Q: What does r²SCAN give for the ordered Ta₀.₂₅Nb₀.₇₅N (100) surface [Imm2, No. 44] (7.4 Å film) (remark: doubtful: it includes the strain energy of another functional's geometry)?
A: The surface formation energy is 2.83 J/m².

Q: What does PBEsol give for ZnWO4 [P2/c]?
A: The calculated min. direct gap is 2.628 eV.

Q: What does PBEsol give for Mg on the In site in ordered YSc₀.₅In₀.₅N₂ [I4̄m2, No. 119] (1 in 4)?
A: The substitution energy E_sub is -0.81 eV.

Task: estimate the PBEsol result for the ordered W₀.₅Mo₀.₅C (101̄0) surface [P3̄m1, No. 164] (7.6 Å film) (remark: doubtful: it includes the strain energy of another functional's geometry).
Answer: surface formation energy 2.70 J/m²